First-principles data

At the r²SCAN level, ScFe6Al6 (Immm, orthorhombic) shows an rms Fermi velocity of 3.73 10⁵ m/s, a plasma frequency along the a axis of 2.29 eV, a b-axis plasma energy ħω_p of 4.75 eV and an unscreened plasma frequency along c of 2.51 eV. According to r²SCAN, Sc4FeAl3 (P4/mmm, tetragonal) has an rms Fermi velocity of 3.79 10⁵ m/s, a plasma frequency along the a axis of 3.57 eV, a b-axis plasma energy ħω_p of 3.57 eV and an unscreened plasma frequency along c of 2.70 eV.